DFT results

Formula & Space group & Functional & Longitudinal piezoelectric e constant maximised over direction [C m⁻²] & Maximum longitudinal piezoelectric coefficient d$_{33}$* [pC/N] & Maximum shear piezoelectric charge constant [pC/N] & Absolute value of the hydrostatic piezoelectric modulus d$_h$ [pC/N] & max. longitudinal piezo voltage constant g [mV m/N] & Maximum piezoelectric coupling k² for the thickness mode [%] \\
\hline
Zn$_3$GaRhO$_6$ & R3m & DFT (r2SCAN) & 0.29 & 1.7 & 3.2 & 0.2 & 18.8 & 0.3 \\
Gd$_3$CuSnS$_7$ & P6$_3$ & r2SCAN and HSE06 & 1.00 & 27.3 & 29.5 & 8.1 & 171 & 9.8 \\
NiMnO$_2$(OH) & Cmc2$_1$ & r2SCAN+U and HSE06 & 0.45 & 3.3 & 4.1 & 1.0 & 41.3 & 1.3 \\
AgZn$_3$InS$_5$ & P1 & DFT (r2SCAN) & 0.28 & 3.8 & 6.7 & 0.6 & 46.4 & 0.7 \\